crystal  space group  system  theory  magnetic moment [μB/atom]
orthorhombic Rh<sub>2</sub>Co<sub>3</sub>  #69  -  r2SCAN  1.46
tetragonal Ba<sub>2</sub>CuFeO<sub>3</sub>S  #129  -3.6% equibiaxial strain in (100)  HSE06  0.62